DFT results

compound	case	method	remark	result
amorphous InGaZnO4 of low density (5.53 g/cm³)	O atom (bonded to 1 In, 1 Ga and 1 Zn; 2.78 Å from the defect) at an O vacancy holding one H (charge -1; as H on metal; the missing O was bonded to 1 In, 2 Ga and 1 Zn; nearest metals Ga at 1.8 Å, In at 2.5 Å, Ga at 2.5 Å, Zn at 2.7 Å and Zn at 2.9 Å)	r2SCAN meta-GGA	such values missed their lab check; a learned potential made the glass; it may ionize in a larger cell; metals trap two of the electrons, and in HSE06 such forms are almost never as stable as charge +1; includes a lasting rearrangement of the glass	quadrupole coupling C_Q of ¹⁷O 5.03 MHz; field-gradient asymmetry η 0.50
amorphous In-Ga-Zn oxide (In:Ga:Zn = 2:1:3)	O atom (neighbours Zn at 1.85 Å (which has 3 O), Zn at 1.99 Å (4 O), In at 2.25 Å (6 O); 3.67 Å from the defect) at interstitial H (charge -1; as H on metal; nearest metals In at 1.8 Å, In at 2.5 Å, In at 2.9 Å, In at 3.2 Å and Zn at 3.3 Å)	LAK on r2SCAN geometries	such values missed their lab check; a learned potential made the glass; usually not the lowest form at this charge	quadrupole coupling C_Q of ¹⁷O 5.12 MHz; field-gradient asymmetry η 0.29
non-crystalline In-Ga oxide of metal composition In:Ga = 1:2	O atom (bonded to 1 In and 2 Ga; 3.46 Å from the defect) at interstitial H (charge +1; as a hydroxyl; nearest metals Ga at 2.4 Å, In at 2.5 Å, Ga at 2.6 Å, In at 2.7 Å and Ga at 2.8 Å)	LAK on r2SCAN geometries	such values missed their lab check; a learned potential made the glass	quadrupole coupling C_Q of ¹⁷O 2.99 MHz
amorphous Ga2O3	O atom (bonded to 3 Ga at 1.78 to 1.93 Å), defect-free, quenched sample 2	HSE06 on r2SCAN geometries	such values missed their lab check; a learned potential made the glass	quadrupole coupling C_Q of ¹⁷O 5.46 MHz
amorphous In-Ga-Zn-O (In:Ga:Zn = 1:3:2)	O atom (bonded to 2 Ga and 1 Zn; 3.72 Å from the defect) at an O vacancy (charge +2; the missing O was bonded to 1 In and 2 Ga; nearest metals Ga at 2.2 Å, In at 2.6 Å, Ga at 3.0 Å, Zn at 3.4 Å and In at 3.5 Å)	HSE06 on r2SCAN geometries	such values missed their lab check; a learned potential made the glass; includes a lasting rearrangement of the glass	quadrupole coupling C_Q of ¹⁷O 5.26 MHz
amorphous In-Ga-Zn oxide (In:Ga:Zn = 1:1:4)	O atom (bonded to 1 Ga and 3 Zn at 1.88 to 2.20 Å), defect-free, quenched sample 1	r2SCAN meta-GGA	such values missed their lab check; a learned potential made the glass	quadrupole coupling C_Q of ¹⁷O -2.45 MHz; field-gradient asymmetry η 0.34
amorphous In-Ga-Zn-O (In:Ga:Zn = 2:1:1)	O atom (bonded to 2 In, 1 Ga and 1 Zn at 1.91 to 2.19 Å), pristine structure from quench run 5	r2SCAN with semicore states	such values missed their lab check; a learned potential made the glass	quadrupole coupling C_Q of ¹⁷O 1.89 MHz
amorphous In-Zn oxide (In:Zn = 1:5)	O atom (bonded to 4 Zn at 1.91 to 2.34 Å), defect-free, quenched sample 2	r2SCAN meta-GGA	such values missed their lab check; a learned potential made the glass	quadrupole coupling C_Q of ¹⁷O 2.89 MHz; field-gradient asymmetry η 0.58
amorphous In-Ga-Zn-O (In:Ga:Zn = 3:1:1)	O atom (bonded to 2 In and 1 Zn; to 3 In and 1 Zn without the defect; 3.28 Å from the defect) at an O vacancy (charge 0; the missing O was bonded to 3 In and 1 Ga; nearest metals Ga at 1.6 Å, In at 1.8 Å, In at 2.4 Å, In at 2.7 Å and In at 3.4 Å)	LAK on r2SCAN geometries	such values missed their lab check; a learned potential made the glass	quadrupole coupling C_Q of ¹⁷O 2.90 MHz
amorphous In-Ga-Zn oxide (In:Ga:Zn = 1:4:1)	O atom (bonded to 1 Ga and 3 Zn; 3.34 Å from the defect) at an O vacancy (charge 0; the missing O was bonded to 3 Ga; nearest metals Ga at 1.5 Å, Ga at 1.7 Å, Ga at 2.3 Å, Ga at 3.1 Å and Zn at 3.1 Å)	LAK on r2SCAN geometries	such values missed their lab check; a learned potential made the glass; the sign means little, as η is near 1	quadrupole coupling C_Q of ¹⁷O -2.86 MHz
amorphous In-Ga-Zn-O (In:Ga:Zn = 4:1:1)	O atom (bonded to 3 In; 3.24 Å from the defect) at an O vacancy (charge +2; the missing O was bonded to 3 In and 1 Ga; nearest metals In at 2.2 Å, In at 2.3 Å, In at 2.4 Å, Ga at 2.4 Å and In at 3.1 Å)	LAK on r2SCAN geometries	such values missed their lab check; a learned potential made the glass	quadrupole coupling C_Q of ¹⁷O 4.94 MHz
amorphous In-Ga-Zn-O (In:Ga:Zn = 3:1:2)	O atom (bonded to 1 In, 1 Ga and 2 Zn at 1.86 to 2.17 Å), pristine structure from quench run 6	r2SCAN meta-GGA	such values missed their lab check; a learned potential made the glass	quadrupole coupling C_Q of ¹⁷O -4.57 MHz; field-gradient asymmetry η 0.39
amorphous In-Zn oxide (In:Zn = 1:3)	O atom (bonded to 2 In and 2 Zn; 3.65 Å from the defect) at an O vacancy holding one H (charge -1; as H on metal; the missing O was bonded to 4 Zn; nearest metals Zn at 1.3 Å, Zn at 1.7 Å, Zn at 1.7 Å, Zn at 2.8 Å and In at 3.3 Å)	r2SCAN meta-GGA	such values missed their lab check; a learned potential made the glass; it may ionize in a larger cell; metals trap two of the electrons, and in HSE06 such forms are almost never as stable as charge +1; includes a lasting rearrangement of the glass	quadrupole coupling C_Q of ¹⁷O -1.68 MHz; field-gradient asymmetry η 0.42
non-crystalline Ga-Zn oxide of metal composition Ga:Zn = 1:2	O atom (bonded to 1 Ga and 3 Zn; 3.18 Å from the defect) at an O vacancy holding one H (charge -1; as H on metal; the missing O was bonded to 2 Ga and 2 Zn; nearest metals Ga at 1.8 Å, Zn at 2.6 Å, Zn at 2.8 Å, Zn at 3.3 Å and Zn at 3.4 Å)	LAK on r2SCAN geometries	such values missed their lab check; a learned potential made the glass; metals trap two of the electrons, and in HSE06 such forms are almost never as stable as charge +1; includes a lasting rearrangement of the glass	quadrupole coupling C_Q of ¹⁷O 2.31 MHz
amorphous In-Ga-Zn-O (In:Ga:Zn = 2:3:1)	O atom (bonded to 1 In and 2 Ga at 1.79 to 2.11 Å), pristine structure from quench run 2	LAK on r2SCAN geometries	such values missed their lab check; a learned potential made the glass; the sign means little, as η is near 1	quadrupole coupling C_Q of ¹⁷O -4.33 MHz
amorphous In-Ga-Zn oxide (In:Ga:Zn = 1:3:6)	O atom (bonded to 3 Zn at 1.83 to 1.96 Å), defect-free, quenched sample 1	r2SCAN meta-GGA	such values missed their lab check; a learned potential made the glass	quadrupole coupling C_Q of ¹⁷O 4.37 MHz; field-gradient asymmetry η 0.77
non-crystalline In-Ga oxide of metal composition In:Ga = 1:1	O atom (bonded to 1 In and 2 Ga; 3.44 Å from the defect) at interstitial H (charge -1; as a hydroxyl; nearest metals Ga at 2.5 Å, In at 2.7 Å, Ga at 2.8 Å, In at 3.1 Å and Ga at 3.3 Å)	LAK on r2SCAN geometries	such values missed their lab check; a learned potential made the glass; it may ionize in a larger cell; metals trap two of the electrons, and in HSE06 such forms are almost never as stable as charge +1; includes a lasting rearrangement of the glass	quadrupole coupling C_Q of ¹⁷O 4.64 MHz
amorphous In-Ga-Zn-O (In:Ga:Zn = 1:1:2)	O atom (bonded to 2 In and 1 Ga; 3.40 Å from the defect) at an O vacancy holding two H (charge +2; as one H on metal and a hydroxyl; the missing O was bonded to 2 In and 2 Zn; nearest metals Zn at 1.8 Å, In at 2.1 Å, In at 2.4 Å, Zn at 3.0 Å and Ga at 3.4 Å)	HSE06 on r2SCAN geometries	such values missed their lab check; a learned potential made the glass; the sign means little, as η is near 1	quadrupole coupling C_Q of ¹⁷O -3.61 MHz
amorphous In-Ga-Zn-O (In:Ga:Zn = 10:1:1)	O atom (bonded to 4 In; 3.43 Å from the defect) at an O vacancy (charge +2; the missing O was bonded to 3 In and 1 Zn; nearest metals Zn at 2.3 Å, In at 2.3 Å, In at 2.4 Å, In at 2.7 Å and Zn at 3.1 Å)	LAK on r2SCAN geometries	such values missed their lab check; a learned potential made the glass; the sign means little, as η is near 1	quadrupole coupling C_Q of ¹⁷O 1.55 MHz
non-crystalline In-Zn oxide of metal composition In:Zn = 1:1	O atom (bonded to 1 In and 3 Zn; 3.42 Å from the defect) at interstitial H (charge -1; as a hydroxyl; nearest metals Zn at 2.4 Å, Zn at 2.4 Å, Zn at 2.5 Å, In at 2.7 Å and In at 3.0 Å)	LAK on r2SCAN geometries	such values missed their lab check; a learned potential made the glass; it may ionize in a larger cell; metals trap two of the electrons, and in HSE06 such forms are almost never as stable as charge +1; the sign means little, as η is near 1	quadrupole coupling C_Q of ¹⁷O 0.88 MHz
amorphous In-Ga-Zn-O (In:Ga:Zn = 4:2:3)	O atom (neighbours Ga at 1.87 Å (which has 4 O), Zn at 2.04 Å (4 O), In at 2.19 Å (6 O), In at 2.23 Å (6 O); 2.38 Å from the defect) at interstitial H (charge -1; as H on metal; nearest metals In at 1.8 Å, Zn at 1.8 Å, Ga at 2.8 Å, In at 2.9 Å and Zn at 3.0 Å)	HSE06 on r2SCAN geometries	such values missed their lab check; a learned potential made the glass; usually not the lowest form at this charge	quadrupole coupling C_Q of ¹⁷O -1.80 MHz; field-gradient asymmetry η 0.47
amorphous In-Ga-Zn-O (In:Ga:Zn = 2:2:1)	O atom (bonded to 2 In and 1 Zn at 1.92 to 2.08 Å), pristine structure from quench run 4	HSE06 on r2SCAN geometries	such values missed their lab check; a learned potential made the glass	quadrupole coupling C_Q of ¹⁷O 4.97 MHz
non-crystalline In-Ga oxide of metal composition In:Ga = 2:1	O atom (bonded to 2 In and 2 Ga; to 2 In and 1 Ga without the defect; 3.65 Å from the defect) at an O vacancy (charge +2; the missing O was bonded to 1 In and 2 Ga; nearest metals Ga at 2.3 Å, Ga at 2.4 Å, In at 2.4 Å, Ga at 3.1 Å and Ga at 3.1 Å)	HSE06 on r2SCAN geometries	such values missed their lab check; a learned potential made the glass; the structure isn't a minimum in HSE06; includes a lasting rearrangement of the glass	quadrupole coupling C_Q of ¹⁷O 3.92 MHz